## Al$_{4}$Ga$_{4}$TeSe$_{7}$ [P3m1, #156], uniaxial strain ε = +2% along [11$\bar{2}$0]
HSE06+D3(BJ) results
calculated band gap: 1.09 eV

## Ge6SiC [P3m1], +0.75% biaxial strain in the (0001) plane
r2SCAN results
lattice strain Δd/d$_{0}$ of the (0001) planes: -0.231 %

## zirconium titanium lead phosphide (Zr$_{2}$Ti$_{2}$PbP) [I4mm, #107]
PBEsol results
ΔH$_{f}$: -0.70 eV/atom

## BaAs2Bi [C2/m]
PBEsol results
ΔH$_{f}$: -0.52 eV/atom